Q: What does r²SCAN+rVV10 give for rhombohedral TlSbTe2(11-20)/hexagonal MoTe2(0001)?
A: The work per unit area to separate the interface into two free surfaces is 0.314 J/m^2, the shortest interatomic distance across the interface is 3.45 Å and the interface dipole Δ is -0.0784 eV.

Task: estimate the r2SCAN meta-GGA result for LaInO [P4/nmm, No. 129].
Answer: magnetic moment per atom 0.0 μ_B/atom

Task: estimate the r2SCAN meta-GGA result for Ti4ZnGa3 [Fmmm, No. 69].
Answer: magnetic moment per atom 0.0 μ_B/atom

Q: What does r²SCAN+rVV10 give for cubic V3Ge(110)/hexagonal Ru(0001)?
A: The work per unit area to separate the interface into two free surfaces is 5.52 J/m^2, the shortest interatomic distance across the interface is 2.23 Å and the work function of V3Ge minus that of Ru is -1.32 eV.

Task: estimate the HSE06+SOC result for the Al0.75Ga0.25As0.625Sb0.375–In0.125Ga0.875As0.625Sb0.375 heterointerface, (001) orientation, at the in-plane lattice constant of InP.
Answer: CBO (In0.125Ga0.875As0.625Sb0.375 relative to Al0.75Ga0.25As0.625Sb0.375) -0.585 eV, VBO (Al0.75Ga0.25As0.625Sb0.375 relative to In0.125Ga0.875As0.625Sb0.375) -0.347 eV, theoretical energy gap of Al0.75Ga0.25As0.625Sb0.375 1.53 eV and theoretical energy gap of In0.125Ga0.875As0.625Sb0.375 0.596 eV

Task: estimate the r²SCAN+rVV10 result for rhombohedral Sb(0001)/cubic InAs(111)A.
Answer: shortest interatomic distance across the interface 2.99 Å and interface dipole Δ -0.0742 eV

Task: estimate the r2SCAN meta-GGA result for AgIn(SeO4)2 [C2/m, No. 12].
Answer: K_0 40 GPa

Task: estimate the r²SCAN+rVV10 result for fcc Ag(111)/rhombohedral Sb(0001).
Answer: work per unit area to separate the interface into two free surfaces 1.02 J/m^2, shortest interatomic distance across the interface 2.70 Å and work function of Ag minus that of Sb 0.251 eV

Q: What does r²SCAN with HSE06 band edges give for the ScSi/SiGe(001) interface?
A: The electron injection barrier is 0.532 eV and the hole injection barrier is 0.502 eV.

Task: estimate the r²SCAN+rVV10 with HSE06 band edges result for the cubic RuSi(100)/rhombohedral AgScO2(01-12) heterojunction.
Answer: VBO (RuSi relative to AgScO2) 1.80 eV and CBO (RuSi relative to AgScO2) -1.03 eV

Task: estimate the r²SCAN+rVV10 result for Pm-3m NiAl(110) on P6/mmm TaB2(10-11).
Answer: work per unit area to separate the interface into two free surfaces 2.85 J/m^2, shortest interatomic distance across the interface 1.99 Å and work function of NiAl minus that of TaB2 0.416 eV

Q: What does r²SCAN+rVV10 give for hexagonal MgB2(0001)/cubic Yb(100), lattice match 2?
A: The work per unit area to separate the interface into two free surfaces is 3.50 J/m^2 and the shortest interatomic distance across the interface is 2.50 Å.

Task: estimate the r2SCAN meta-GGA result for Ti5N2 [C2/c, No. 15].
Answer: shear modulus G 97 GPa and Young's modulus E 247 GPa

Q: What does r²SCAN+rVV10 give for bcc Li(100)/cubic Sc3InN(110), lattice match 4?
A: The work per unit area to separate the interface into two free surfaces is 1.72 J/m^2, the shortest interatomic distance across the interface is 2.03 Å and the work function of Li minus that of Sc3InN is 0.0855 eV.

Q: What does r²SCAN+rVV10 with HSE06 band edges give for the orthorhombic YF3(010)/cubic BaF2(110) heterojunction?
A: The VBO (YF3 relative to BaF2) is 0.0500 eV and the CBO (YF3 relative to BaF2) is 1.53 eV.

Q: What does HSE06+SOC give for the GaAs1−xSbx (x = 0.5)–GaAs1−xSbx (x = 0.1875) heterointerface, (001) orientation, at the in-plane lattice constant of GaAs0.75Sb0.25?
A: The CBO (GaAs0.8125Sb0.1875 relative to GaAs0.5Sb0.5) is -0.235 eV, the VBO (GaAs0.5Sb0.5 relative to GaAs0.8125Sb0.1875) is 0.289 eV, the theoretical energy gap of GaAs0.5Sb0.5 is 0.820 eV and the theoretical energy gap of GaAs0.8125Sb0.1875 is 0.874 eV.

Q: What does r²SCAN with HSE06 band edges give for La on amorphous HfO2 (remark: a learned potential made the glass; doubtful)?
A: The hole injection barrier is 4.65 eV.

Q: What does r²SCAN+rVV10 give for rhombohedral B(11-20)/trigonal GeO2(10-11)?
A: The shortest interatomic distance across the interface is 1.41 Å and the interface dipole Δ is -0.00388 eV.

Task: estimate the r²SCAN+rVV10 with HSE06 band edges result for the tetragonal Si3Ge(112) [diamond structure (110)]/cubic SiGe(110) heterojunction.
Answer: VBO (Si3Ge relative to SiGe) -0.209 eV and CBO (Si3Ge relative to SiGe) -0.392 eV

Q: What does r²SCAN+rVV10 give for I4/mmm KrF2(112) on I4/mmm CaO2(001)?
A: The work per unit area to separate the interface into two free surfaces is 0.324 J/m^2, the shortest interatomic distance across the interface is 2.06 Å and the interface dipole Δ is 2.02 eV.

Task: estimate the r²SCAN+rVV10 result for tetragonal WSi2(001)/tetragonal Hf3Te2(001).
Answer: work per unit area to separate the interface into two free surfaces 0.577 J/m^2, shortest interatomic distance across the interface 2.99 Å and work function of WSi2 minus that of Hf3Te2 0.535 eV

Task: estimate the r²SCAN+rVV10 with HSE06 band edges result for tetragonal FePt(001)/cubic BaSnO3(100) (remark: this method failed a lab check: a barrier's change between two metals on one substrate).
Answer: electron injection barrier -0.552 eV and hole injection barrier 3.14 eV

Q: What does r²SCAN+rVV10 give for cubic PbTe(110)/tetragonal Si3Ge(112) [diamond structure (110)]?
A: The work per unit area to separate the interface into two free surfaces is 1.14 J/m^2, the shortest interatomic distance across the interface is 2.56 Å and the interface dipole Δ is -0.667 eV.

Q: What does HSE06+SOC give for the InxGa1−xAs (x = 0.1875)–GaAs1−xPx (x = 0.625) heterointerface, (001) orientation, at the in-plane lattice constant of GaAs?
A: The CBO (GaAs0.375P0.625 relative to In0.1875Ga0.8125As) is 0.402 eV, the VBO (In0.1875Ga0.8125As relative to GaAs0.375P0.625) is 0.245 eV, the theoretical energy gap of In0.1875Ga0.8125As is 1.03 eV and the theoretical energy gap of GaAs0.375P0.625 is 1.68 eV.